Task: estimate the PET-OMat-S (machine-learned potential) result for rhombohedral Ga4HgAs4S (R3m) (+2.4% (10-10) biaxial strain, out-of-plane dimension fixed).
Answer: energy relative to the unstrained cell 11.79 meV/atom and mean in-plane stress, positive in tension 3.061 GPa

Task: estimate the PET-OMAD-S (machine-learned potential) result for tetragonal Ga6AuLa (P4/mmm) (+3% (001) biaxial strain, out-of-plane dimension fixed).
Answer: energy relative to the unstrained cell 15.25 meV/atom and mean in-plane stress, positive in tension 3.873 GPa

Q: What does MACE-MPA-0 (machine-learned potential) give for TaVMo (Imma) (+2.4% shear strain between [010] and [001])?
A: The energy relative to the unstrained cell is 2.565 meV/atom and the shear stress is 2.151 GPa.

Q: What does DFT-PBEsol give for tetragonal Cu3Pt (P4/nmm) (+2.4% (001) biaxial strain, out-of-plane dimension fixed) (remark: doubtful)?
A: The energy relative to the unstrained cell is 16.34 meV/atom.